Computed values

- NiScSi in Pnma: a learned potential, Reuss's bound at 300 K, on a structure that the potential relaxed and DFT didn't MLFF Reuss bound on the bulk modulus at T = 300 K 134.3 GPa
- Pd5FeAs in P4/mmm: r2SCAN shear modulus μ 67 GPa, elastic modulus (E) 178 GPa
- ordered FeGa0.5Al0.5 in Pmmm: r2SCAN largest atomic magnetic moment 2.57 Bohr magnetons, saturation magnetization 0.00 T, magnitude of the spin polarization at the Fermi level 0.00 %, lowest energy among non-FM spin configurations, referenced to FM -31 meV per magnetic atom
- FeCuLa2O6 in P21/c: r2SCAN formation energy per atom -2.55 eV/atom
- CrNbB in Pnma: PBEsol+DMFT at 600 K with a fixed double counting, paramagnetic gap in the paramagnetic DMFT spectral function 0.0 eV, DMFT quasiparticle mass enhancement m*/mb 1.20, Sommerfeld coefficient γ per formula unit from DMFT 3.9 mJ/(mol K²), largest equal-time local moment along one axis in DMFT 1.88 Bohr magnetons, maximum persistent local magnetic moment along one axis in the paramagnetic state (DMFT) 0.10 Bohr magnetons
- InPdSb in P42/mmc: r²SCAN+rVV10 shear modulus μ 23 GPa, elastic modulus (E) 65 GPa
- BeY2CaO5 in Pnma, (410) face: r2SCAN surface energy per unit area 1.20 J m-2
- Y2CaTe4 in P2/m: r2SCAN atomic volume 34.9 Å³/atom
- Rb2Se2O5 in P1: r2SCAN net magnetic moment μ 0.00 μB/atom
- FeCu2O4 in Imma: r²SCAN+U+rVV10 theoretical min. direct gap 0.65 eV
- La2SrSe4 in I-42d, (211) face: r2SCAN surface energy per unit area 0.66 J m-2
- Al in P6/mmm: r2SCAN critical tensile strain εc at peak stress 28 %, theoretical tensile strength along c 11.6 GPa
- Ta7HoO19 in P-6c2: r2SCAN formation energy per atom -3.20 eV/atom
- MnCd2Te3 in Imm2: r²SCAN+rVV10 mass per unit volume 5.49 g/cm³, energy above the lowest-energy combination of other phases 10 meV per atom, cohesive energy per atom 2.78 eV/atom
- Zn2CaO3 in Imm2: r2SCAN mass per unit volume 4.53 g/cm³, energy above the lowest-energy combination of other phases 95 meV per atom, cohesive energy per atom 4.33 eV/atom
- NiY4Ge8 in Pmm2: r2SCAN net magnetic moment μ 0.00 μB/atom